According to DFT-PBEsol, ZrTa3W8 [P3m1, no. 156] has a longitudinal speed of sound in a polycrystal of 4.686 km/s, a transverse speed of sound in a polycrystal of 2.227 km/s and an elastic Debye temperature of 288.2 K.

According to DFT-PBEsol, a neutral N self-interstitial (N_i) in Ca2VN3 [Cmc21, no. 36] (periodic cell with 36 atoms) has a net spin moment of the cell of 1 μB and a largest spin moment on one atom of 0.230 μB.